{"compound": "La2AgCuSi2", "space_group": "P-6m2", "system": "Pb substituting for Ag, 1 in 4", "method": "PET-OMat-S (machine-learned potential)", "substitutional energy [eV]": 0.29}
{"compound": "ordered W₀.₅Mo₀.₅STe", "space_group": "P3m1, no. 156", "system": "S-site As (As_{S}) (next to 3 Mo), 1/8 substitution", "method": "rev-vdW-DF2", "substitutional energy [eV]": 1.56}
{"compound": "Ge2SiN4", "space_group": "I-42d", "system": "O substituting for N, 1 in 16", "method": "MACE-MPA-0 (machine-learned potential)", "substitutional energy [eV]": -1.93}
{"compound": "cubic Laves phase Cr₂Nb", "system": "Nb-site Ta (Ta_{Nb}), 1/8 substitution", "method": "PBEsol", "remark": "doubtful: it includes the strain energy of another functional's geometry", "substitutional energy [eV]": -0.28}